DFT results

[r2SCAN+U] LiMnO₅P (P1̄, #2): calculated band gap = 1.53 eV
[r2SCAN] C₂TaU (R3̄m, #166), spin polarization neglected: density = 14.42 g/cm³, cohesive energy = 7.73 eV/atom, states at Fermi level = 0.882 per eV per atom
[r2SCAN+rVV10] In₂S₂Te (I4₁md, #109): binding energy of a hydrogen-like donor = 51.7 meV, orbital radius of a hydrogen-like donor = 17.0 Å, static permittivity that screens a point charge = 8.3
[r2SCAN+rVV10] Nb5Si3 (P63/mcm): energy of formation = -0.64 eV/atom; vs measured: Nb5Si3 (I4/mcm): formation enthalpy = -116 kcal/mol (298 K)
[r2SCAN] (0 1 1) β-NbPd₃ surface (Pmmn, #59): surface energy = 1.95 J/m2
[r2SCAN] ordered GeSe₀.₈S₀.₂ (C2/m, #12): bulk modulus = 63 GPa
[r2SCAN] NiPd₂Te₂ (Ibam, #72): energy of formation = -0.30 eV/atom
[derived from HSE06, and from the study of self-trapping (r2SCAN+rVV10, with the carrier's self-interaction removed), with any spin-orbit correction] CuRb₂S₄Ta (Fddd, #70): calculated band gap, with any spin-orbit shift, less the depth of the self-trapped hole's level = 2.93 eV
[PBEsol] post-perovskite CaO₃Rh: mean surface energy of the equilibrium shape = 1.243 J/m², share of the equilibrium shape on its main form of face = 46 %, flatness of the equilibrium shape = 1.11, elongation of the equilibrium shape = 1.12, formation energy of a 5 nm particle = -1.671 eV per atom
[r2SCAN] NiPt3 (R-3m): bulk modulus = 244 GPa
[r2SCAN] Co₂MnSn (Fm3̄m, #225), B in an interstitial position (Bᵢ) (remark: sensitive to the k-mesh): binding energy of one added B atom = -1.55 eV
[r2SCAN0] BaCa₂O₃ (P3̄m1, #164): energy of formation = -2.97 eV/atom
[HSE06] LuO₂Rb (R3̄m, #166): energy of formation = -2.74 eV/atom
[r2SCAN] Fe₅O₁₆P₄ (P1̄, #2): energy of formation = -2.06 eV/atom
[a fit to the RPA's screening (on r2SCAN's bands)] Al2SiTe (P-4m2): inverse range of the screening = 1.15 Å⁻¹
[r2SCAN] AlCu₅ (P6̄2m, #189): bulk modulus = 155 GPa